DFT results

bare Ru(0001) surface, surface Ru atom (bonded to H and 9 Ru; level with the adsorbate-free surface's top heavy atom; one of 3 alike) beside reacted HI (split into I (on Ru) and H (on Ru)), 0.99 nm⁻² coverage by r2SCAN+rVV10 (remark: other products may be lower) -> bond length d(Ru-H) 1.91 Å, minimum Ru–Ru bond length 2.59 Å, longest Ru–Ru bond length 2.73 Å
bare RuAl(110), surface Ru atom (bonded to H, 6 Al and 4 Ru; level with the adsorbate-free surface's top heavy atom; one of 2 alike) beside reacted B2H6 (split into B2H4 (on Ru) and 2 × H (on Ru)), coverage 1.00 per nm² by r2SCAN+rVV10 (remark: other products may be lower) -> bond length d(Ru-H) 1.81 Å, Ru-Al bond length (min) 2.56 Å, longest Ru–Al bond length 2.62 Å, minimum Ru–Ru bond length 2.91 Å, longest Ru–Ru bond length 3.05 Å